Computed values

O3≡Si• dangling bond near the SiO$_{2}$/Si(001) interface, 3.1 Å into the amorphous SiO2 from interface 1, total charge 0, reaction: Si-H → bare Si + H on a nearby anion
functional: r2SCAN + harmonic transition-state theory
remark: one path at one site in one model; only H's modes are counted; no tunnelling; the same calculation in HSE06 missed its lab check
forward-rate isotope ratio, H over D, at T = 125 °C: 2.2
forward-rate isotope ratio, H over D, at T = 400 °C: 1.7
hydrogen/deuterium rate ratio of the back reaction at 125 °C: 4.1
hydrogen/deuterium rate ratio of the back reaction at 400 °C: 2.4

α-AlF$_{3}$(11$\bar{2}$0), reaction Al* + 3 F* + 2 HCOOH(g) → Al vacancy + AlF(HCOO)2(g) + 2 HF(g) at a top Al atom (originally bonded to 5 F), surface area of 1.39 nm² per cell
functional: r2SCAN+rVV10
remark: this method missed its lab check on which materials etch
overall reaction energy per removed atom: 4.04 eV

copper dialuminide (I4/mcm, #140), Ru-N pair (Ru on Cu's site and interstitial N), θ structure, 96-site cell, d = 3.22 Å, 2 host atoms neighbouring both, N with 4 Al neighbours
functional: RPBE on rescaled r2SCAN geometries
remark: not checked against measurements
E$_{bind}$ (> 0 attractive, < 0 repulsive): -0.103 eV

decomposition of chemisorbed or physisorbed RuH$_{2}$ to surface-bound RuH and H on Al/Ru-terminated RuAl(110)
functional: r2SCAN+rVV10//rev-vdW-DF2
remark: the same calculation in rev-vdW-DF2 missed its lab check; the energy of spin polarization is rev-vdW-DF2's; the slab's lower magnetic state isn't used
intrinsic activation energy of the surface step, from the adsorbed reactant: 0.22 eV

Si–H bond-breaking reaction of the model silicon cluster Si(SiH$_{3}$)$_{2}$F-H with NH$_{2}$O⁻ in water, microsolvated by 3 extra waters, 1 mol/L etchant, associative route
functional: ωB97M-V/SMD//B3LYP-D4
remark: this method missed its lab check; the change with temperature is unreliable
Gibbs free energy barrier at 80 °C (largest rise from the reactants or any preceding minimum, including off-path minima): 78.4 kJ/mol
log₁₀(k$_{TST}$/s⁻¹) per bond (80 °C, [etchant] = 1 M): 1.3

reaction [CH$_{3}$][N]1[Si]2[N]([CH$_{3}$])[C]12[CH$_{3}$]* → cyclo[C(CH$_{3}$)N(CH$_{3}$)SiN(CH$_{3}$)]* on Co(0001)
functional: harmonic transition-state theory on r2SCAN+rVV10//rev-vdW-DF2
remark: the same calculation in rev-vdW-DF2 missed its lab check on barriers; an earlier saddle may be higher; further bonds break past the saddle
log₁₀ of the forward rate constant k$_{f}$ (s⁻¹) at 200 °C: 3.0
log₁₀ of the forward rate constant k$_{f}$ (s⁻¹) at 300 °C: 4.1
log₁₀ of the forward rate constant k$_{f}$ (s⁻¹) at 400 °C: 4.9
log10 of the reverse rate constant in s⁻¹ at 300 °C: 11.2

aluminium nitride, vacancy–Ga complex (VN–GaAl), total magnetic moment 1 μB for q = +2 and 0 μB for q = +1
functional: HISS
remark: such values missed their lab check
structural relaxation energy of the q = +2 state from the atomic positions of the q = +1 state: 1.18 eV
S$_{HR}$ in charge state +2, from the geometry of charge state +1: 37
effective phonon energy ħΩ in charge state +2, along the +2/+1 configuration coordinate: 28 meV
structural relaxation energy of the q = +1 state from the atomic positions of the q = +2 state: 1.29 eV
S$_{HR}$ in charge state +1, from the geometry of charge state +2: 34
effective phonon energy ħΩ in charge state +1, along the +2/+1 configuration coordinate: 34 meV

Zn on Al's site near the interface of amorphous Al2O3 on amorphous InGa3Zn2O8, 0.7 Å into the amorphous Al2O3 from interface 1, at a site bonded to 6 O
functional: TASK
remark: one site in one model; shallow levels aren't counted
Fermi-level-independent charge state in the band gap of amorphous InGa$_{3}$Zn$_{2}$O$_{8}$: -1 e

monolayer GaSe-type AlSe on a polar monolayer of CuInP2Se6, √3×√3 on 1×1 cells, rotated by 30°, the polar layer strained to fit, the polar layer's dipole away from GaSe-type AlSe, which lies on its side without the Cu
functional: rev-vdW-DF2
remark: not checked against measurements
valence band offset (GaSe-type AlSe's edge minus the polar layer's): -0.029 eV
valence band edge of GaSe-type AlSe relative to the vacuum below the polar layer: -5.680 eV
conduction band offset (GaSe-type AlSe's edge minus the polar layer's): 1.050 eV
conduction band edge of GaSe-type AlSe relative to the vacuum below the polar layer: -3.726 eV

F-43m GaAs containing 6.9×10²⁰ cm⁻³ of Sn_As defects (3.12% of As sites), periodic dopants in the neutral charge state, lattice vectors of the r2SCAN-relaxed undoped host, spin-orbit effects omitted
functional: LAK on r2SCAN geometries
remark: not checked against measurements
valence band maximum relative to the Fermi level: 0.182 eV
height of the conduction-band minimum (CBM) above the Fermi energy: 1.398 eV

bixbyite Y$_{2}$O$_{3}$(111) ALD starting surface with 3.1 bridging hydroxyls (OH) per nm², reaction O-H* + O-Y(C5H5)2* → (O)2Y(C5H5)* + CpH (later ligand exchange; following O-H* + YCp3 → O-Y(C5H5)2* + CpH; the grafted Y is bonded to one O and one OH of the surface), A = 1.94 nm² per surface cell
functional: RPBE//r2SCAN+rVV10
remark: r2SCAN+rVV10 missed its lab check on barriers
reaction barrier: 1.58 eV
energy barrier of the reverse surface reaction, from adsorbed products: 0.26 eV

(100) HfF$_{4}$ surface, ligand transfer F* + SiI4 → I* + SiFI3, which hands I to a top Hf atom (originally bonded to 6 F), surface area of 1.52 nm² per cell
functional: ωB97M-V//r2SCAN+rVV10
remark: r2SCAN+rVV10 missed its lab check on barriers; the product has a lower form
overall barrier including desorption (largest rise from any state to a later one): 0.97 eV

α-cristobalite SiO$_{2}$(101) slab with single (Q3) silanols at a coverage of 4.9 nm⁻², O atom (in Cl2HO3Si; bonded to O and Si) of the adsorbed product of the step O-SiHCl2* + O3 → O-SiCl2(OOOH)* (earlier: SiHCl3 binds at O-H and loses Cl as HCl), surface coverage 0.61 nm⁻²
functional: r2SCAN ΔSCF on r2SCAN+rVV10 geometries
remark: its lab check passed, but had no case like this; the product may have lower forms
O 1s BE (vs. E$_{vac}$ of the adsorbate-free surface, one-point calibration to experiment): 538.90 eV
XPS chemical shift of O 1s from the substrate component: 0.93 eV
initial-state part of BE(O 1s) − BE(substrate O 1s): 1.44 eV
final-state term of ΔE$_{B}$(O 1s) relative to the substrate peak: -0.51 eV

α-In$_{2}$Se$_{3}$-type monolayer In$_{2}$S$_{2}$Se (S-In-Se-In-S, bottom to top), with sixfold metals and the middle anion centred (AbCaB), on the polar form's lattice
functional: HSE06 on r2SCAN+rVV10 geometries
remark: not checked against measurements
energy relative to the polar form: 60.21 meV per 5-atom cell

pristine monoclinic WO$_{3}$(001), etch step CF4(g) → CF3 (on 1 O) + F (on 1 W) (CF4 breaking its C-F bond), surface area of 1.08 nm² per cell
functional: ωB97M-V//r2SCAN+rVV10
remark: not checked against measurements; a lower path may exist
activation energy from the adsorbed state: 2.67 eV
saddle-point energy relative to the separated reactants: 2.30 eV
reverse barrier from an intermediate: 2.77 eV
overall barrier (largest rise from any state to a later one): 2.67 eV

surface reaction CH$_{3}$OH_ads → CH$_{3}$O_ads + H_ads on Mo(110) with 8.9 × 10¹⁴ cm⁻² of preadsorbed Cl, in-plane cell area 1.12 nm²
functional: r2SCAN+rVV10//rev-vdW-DF2
remark: the same calculation in rev-vdW-DF2 missed its lab check on clean surfaces' barriers
intrinsic activation energy of the surface step, from the adsorbed reactant: 0.67 eV
E$_{a}$,app (from the gas-phase reactant): 0.43 eV

clean W(110), one impact of a neutral 25 eV Xe atom, 0° off normal, aimed 0.1 Å from the uppermost W, initial line of flight 0.10 Å from top W and 1.48 Å from W at depth 2.1 Å, T$_{sub}$ = 0 K
functional: r2SCAN molecular dynamics
remark: one trajectory, not a mean
final translational energy E$_{f}$ of scattered Xe: 2.55 eV
percentage of initial kinetic energy retained by the reflected xenon: 10.2 %
polar emission angle of reflected xenon, measured from the target normal: 14 degrees
angular deflection of the scattered xenon from its initial direction: 166 degrees

gaseous SiF3(OAc), name: (acetato)trifluorosilane
functional: binary-encounter-Bethe (BEB) theory on G0W0 levels//ωB97X-D3(BJ)
remark: not checked against measurements
electron energy at which the ionization cross section peaks: 102 eV

free-standing (111) slab of polar orthorhombic (Pca21) ZrO$_{2}$ with 6 cation layers, polar axis c, with 1 × (OH⁻ added on the positive face and H⁺ added on the negative face), doped with 1 Al for Zr and 1 interstitial H per 46 Å² cell, dopants in the middle layers
functional: LDA on r2SCAN+rVV10 geometries
remark: not checked against measurements; sensitive to the arrangement of H; its sign can depend on which middle layer the dopants took
vacuum-level offset of the doped film minus that of the undoped film (positively polarized surface relative to negatively polarized surface): -0.14 eV

β-ZrF4(100) with one added ZrF4 unit, reaction Zr(THF)* + THF(g) → Zr(THF)2* at the added Zr atom (originally bonded to 6 F), 1.54 nm² cell
functional: RPBE//r2SCAN+rVV10
remark: not checked against measurements; a state may be metastable
reaction energy ΔE for taking up the ligand: 0.19 eV

an O vacancy with added H near the interface of orthorhombic Hf0.5Zr0.5O2(100) on amorphous Al2O3, 0.0 Å into the amorphous Al2O3 from interface 1
functional: HSE06
remark: one site in one model; not checked against measurements
binding energy E$_{b}$ referenced to an isolated H atom, positive for a bound state, with the defect charge unchanged at +1: 3.51 eV
binding energy E$_{b}$ referenced to an isolated H atom, positive for a bound state, with the defect charge unchanged at 0: 2.87 eV
binding energy E$_{b}$ referenced to an isolated H atom, positive for a bound state, with the defect charge unchanged at -1: 3.14 eV
binding energy (positive if bound) relative to a free H atom (Fermi level at the CBM of orthorhombic Hf0.5Zr0.5O2): 3.14 eV

amorphous In-Ga oxide (In:Ga = 1:5), O atom (bonded to 1 In and 2 Ga; 3.35 Å from the defect) at an O vacancy (charge +2; the missing O was bonded to 3 Ga; nearest metals Ga at 1.6 Å, Ga at 2.0 Å, Ga at 2.1 Å, In at 2.9 Å and Ga at 3.6 Å)
functional: r2SCAN
remark: such values missed their lab check; a learned potential made the glass; the sign means little, as η is near 1
C_Q(¹⁷O): -3.62 MHz
η$_{Q}$: 1

am-Ga$_{2}$O$_{3}$, Ga atom (bonded to 4 O; to 5 O without the defect; 3.64 Å from the defect) at interstitial H (charge -1; as H on metal; nearest metals Ga at 1.6 Å, Ga at 2.5 Å, Ga at 3.0 Å, Ga at 3.2 Å and Ga at 3.3 Å)
functional: r2SCAN
remark: such values missed their lab check; a learned potential made the glass; usually not the lowest form at this charge; includes a lasting rearrangement of the glass; the sign means little, as η is near 1
⁷¹Ga quadrupolar coupling constant C_Q: 9.0 MHz
η$_{Q}$: 0.99

amorphous ternary oxide containing gallium and zinc in a mole ratio of 5 to 1, Ga atom (with a share of the trapped electrons; neighbours O at 1.86, 1.87 and 1.94 Å; nearest metal Ga at 2.41 Å; 3.94 Å from the defect) at interstitial H (charge -1; as a hydroxyl; nearest metals Ga at 2.4 Å, Ga at 2.5 Å, Ga at 2.6 Å, Ga at 3.1 Å and Ga at 3.2 Å)
functional: r2SCAN
remark: not checked against measurements; a learned potential made the glass; metals trap two of the electrons; includes a lasting rearrangement of the glass; without the cell's charged background, about 0.2 eV higher per unit of positive charge; with the core hole its sign may differ
Ga 1s XPS binding energy shift (initial-state approximation) referenced to the mean of all Ga sites in the defect-free film: -0.01 eV
initial-state chemical shift of the Ga 1s XPS binding energy from the same atom's defect-free value: 0.16 eV